DFT results

AsGa4NP2 (space group No. 25) by PBEsol -> calculated minimum vertical band gap 0.177 eV
CuGaSe4Si (space group No. 82) by PET-OMAD-S (machine-learned potential) -> formation energy from the elements -0.44 eV/atom